Computed values

| crystal | symmetry | theory | D(E) averaged from about 0.4 eV below to about 0.4 eV above E_F [states/eV per atom] |
|---|---|---|---|
| ordered YPt2In0.5Ga0.5 | #164 | r2SCAN+SOC | 0.468 |